{"compound": "F interstitial in an amorphous In-Ga mixed oxide (In:Ga = 1:5 by moles of metal)", "system": "at a site where it rests at charge -1 as a fluoride ion, with F bonded to Ga at 1.87 Å, Ga at 2.16 Å, Fermi level at the conduction band minimum, against ½F2", "method": "DD-PBE0", "remark": "a learned potential made the glass; not checked against measurements; one site in one model", "formation energy (charge -1) [eV]": -3.72}
{"compound": "O(ads) on Ru(10-15)", "method": "optB88-vdW//rev-vdW-DF2", "remark": "the same calculation in rev-vdW-DF2 missed its lab check", "formation energy (against H2O(g) and H2(g)) [eV]": -0.83}
{"compound": "cyclo-C(O)CHCHCHCHCHCHCH adsorbed on Cu(111)", "method": "r2SCAN+rVV10//rev-vdW-DF2", "remark": "the same calculation in rev-vdW-DF2 missed its lab check", "formation energy (against H2O(g), CH4(g) and H2(g)) [eV]": 10.32}
{"compound": "atomic Al adsorbed on Al/Ni-terminated NiAl(110) precovered with 12.8 Al per nm²", "system": "0.94 nm² cell", "method": "RPBE//rev-vdW-DF2", "remark": "the same calculation in rev-vdW-DF2 missed its lab check on clean surfaces", "formation energy (against Al(s)) [eV]": 0.15, "change in adsorption energy from the clean surface (positive if weaker) [eV]": -0.19}
{"compound": "an interstitial O2 molecule in amorphous In-Ga-Zn oxide (In:Ga:Zn = 10:1:1)", "system": "mean over sites beside voids, Fermi level at the conduction band minimum, against O2 gas", "method": "HSE", "remark": "a learned potential made the glass; not checked against measurements, and a related check on crystals missed; without dispersion", "formation energy (charge 0) [eV]": 1.25, "formation energy (charge -1) [eV]": 0.92, "formation energy (charge -2) [eV]": 0.53}
{"compound": "adsorbed SiF2I on Si-terminated C54-TiSi2(111)", "method": "RPBE//rev-vdW-DF2", "remark": "the same calculation in rev-vdW-DF2 missed its lab check", "formation energy (against HF(g), SiH4(g), HI(g) and H2(g)) [eV]": -3.01}
{"compound": "near-interface H interstitial in SiO2/Si(110)", "system": "0.2 Å into the Si from interface 1, bonded to 1 Si at charge +1, bonded to 1 Si at charge -1, Fermi level at the VBM of Si, against H2 molecules", "method": "r²SCAN", "remark": "one site in one model; its depth differs with its charge; not checked against measurements", "formation energy (charge -1) [eV]": 1.91}
{"compound": "CH3CHCH adsorbed on the Si-terminated NiSi2(111) surface", "method": "rev-vdW-DF2", "remark": "this method missed its lab check", "formation energy (against CH4(g) and H2(g)) [eV]": 2.35}